r²SCAN gives an O–Ge defect pair (O_i–Ge_Si) in Si (silicon) (in the q = 0 charge state) (remark: such values missed their lab check; one k-point can split like atoms by about 0.3 eV; the frozen core may make Si's shifts 10 to 20% too large) an initial-state Si 2p BE shift vs. pristine bulk (one atom, 1.2 Å from defect center) of 0.31 eV, an initial-state Si 2p BE shift vs. pristine bulk (one atom, 2.8 Å from defect center) of 0.26 eV, an initial-state Si 2p BE shift vs. pristine bulk (one atom, 3.0 Å from defect center) of 0.10 eV, an initial-state Si 2p ΔBE referenced to the defect-free host (1 atom, distance to defect center 3.1 Å, algebraic minimum over 2 nonequivalent sites at that distance) of -0.20 eV, an initial-state Si 2p core-level binding energy shift relative to the pristine crystal for an atom 3.1 Å from the defect center (higher value of 2 inequivalent site types at that distance) of 0.10 eV and an initial-state Si 2p BE shift vs. pristine bulk (one atom, 3.2 Å from defect center) of -0.20 eV.
r²SCAN gives a H–F defect pair (H_i–F_i) in alpha-quartz silica (in the q = 0 charge state) (remark: such values missed their lab check; the frozen core may make Si's shifts 10 to 20% too large) an initial-state Si 2p BE shift vs. pristine bulk (one atom, 0.6 Å from defect center) of 0.17 eV, an initial-state Si 2p BE shift vs. pristine bulk (one atom, 3.3 Å from defect center) of 0.11 eV, an initial-state Si 2p BE shift vs. pristine bulk (one atom, 3.5 Å from defect center) of -0.19 eV, an initial-state Si 2p BE shift vs. pristine bulk (one atom, 4.0 Å from defect center) of 0.21 eV, an initial-state Si 2p BE shift vs. pristine bulk (one atom, 4.7 Å from defect center) of 0.18 eV and an initial-state Si 2p BE shift vs. pristine bulk (one atom, 4.9 Å from defect center) of -0.10 eV.
r²SCAN predicts that P on C's site next to interstitial F in 4H-SiC [P63mc] (4H polytype, charge 0, on the C site with 4 Si at 1.88 to 1.90 Å) (remark: such values missed their lab check; the frozen core may make Si's shifts 10 to 20% too large) has an initial-state Si 2p BE shift vs. pristine bulk (one atom, 4.4 Å from defect center) of -0.24 eV and an initial-state Si 2p BE shift vs. pristine bulk (one atom, 4.7 Å from defect center) of -0.20 eV.